Simulation summary

[HSEsol] TlZnCl3 (space group No. 9), neutral V_Cl (site 1 of 3), supercell of 30 atoms: computed largest gap near EF = 2.440 eV, computed occupied-unoccupied gap = 1.550 eV, net spin magnetic moment per cell = 1 μB, maximum local spin moment = 0.232 μB
[r2SCAN] PbGe4Se2Te3 (space group Cm): unit cell dimension a = 7.779 Å, lattice constant b = 4.160 Å, cell parameter along the c axis = 17.18 Å, volumetric mass density = 6.241 g/cc, nearest-neighbor distance averaged over all atoms = 2.746 Å, average bond length from Se to its 3 closest atoms = 2.701 Å
[HSE06] Mg6PtAg2 (space group P-3m1), (10-10) surface, 8.1 Å film (remark: doubtful: the cells may differ in a second way, such as a distortion that only some of them made, so their differences needn't come from the stated change): WF = 3.76 eV
[r2SCAN] V5Co(010) slab (space group No. 65), 18.3 Å slab: density of states within about 0.2 eV of the Fermi energy = 1.121 states/eV per atom
[PET-OMat-S+D3(BJ) (machine-learned potential)] SrCuBiSe3 (space group No. 11) (remark: without LO-TO splitting): top zone-centre optical mode = 182 1/cm
[HSEsol] AlNbO4 (space group P21212), (010) surface, 4.9 Å film: computed Eg (direct) = 4.162 eV
[vdW-DF2] Hf6Zn7(10-11) slab (space group No. 166), 13.3 Å slab: computed band-gap energy = 0.00 eV
[r2SCAN] Sc3RhIn3Sn2 (space group No. 189): density of states within about 0.2 eV of the Fermi energy = 0.347 states/eV per atom